Computed values

GaAs (F-43m) with Ge on 1.56% of the As sites (3.4×10²⁰ cm⁻³), periodic array of neutral dopants, at the undoped r2SCAN lattice, no spin-orbit coupling / TASK on r²SCAN geometries (remark: not checked against measurements) / undoped-host L-valley offset EL − Ec: 0.338 eV / change with doping in the height of the L valley above the conduction band edge: -0.008 eV
B-doped SiGe (F-43m, 6.25% of Ge sites substituted, 1.5×10²¹ cm⁻³), ordered alloy, periodic array of neutral dopants, at the undoped r2SCAN lattice, no spin-orbit coupling / TASK on r²SCAN geometries (remark: not checked against measurements) / undoped-host L-valley offset EL − Ec: 0.541 eV / change with doping in the height of the L valley above the conduction band edge: -0.010 eV
S-doped GaAs (F-43m, 6.25% of As sites substituted, 1.4×10²¹ cm⁻³), periodic array of neutral dopants, at the undoped r2SCAN lattice, no spin-orbit coupling / r2SCAN meta-GGA (remark: not checked against measurements) / undoped-host L-valley offset EL − Ec: 0.411 eV / change with doping in the height of the L valley above the conduction band edge: 0.118 eV
SiGe:Bi (F-43m, N_Bi = 8.7×10²⁰ cm⁻³, 3.7% of Ge sites), ordered alloy, periodic array of neutral dopants, at the undoped r2SCAN lattice, no spin-orbit coupling / HSE06 on r²SCAN geometries (remark: not checked against measurements) / undoped-host L-valley offset EL − Ec: 0.430 eV / change with doping in the height of the L valley above the conduction band edge: 0.033 eV
Sb-doped SiGe (F-43m, 6.25% of Si sites substituted, 1.5×10²¹ cm⁻³), ordered alloy, periodic array of neutral dopants, at the undoped r2SCAN lattice, no spin-orbit coupling / HSE06 on r²SCAN geometries (remark: not checked against measurements) / undoped-host L-valley offset EL − Ec: 0.426 eV / change with doping in the height of the L valley above the conduction band edge: 0.032 eV